Computed values

- triclinic Hf2SnSiO8 (P-1, #2), (010) biaxial strain, ε = -1%: GGA-PBEsol ΔE vs. the undeformed cell 2.927 meV per atom, mean in-plane stress σ∥ (positive = tensile) -3.956 GPa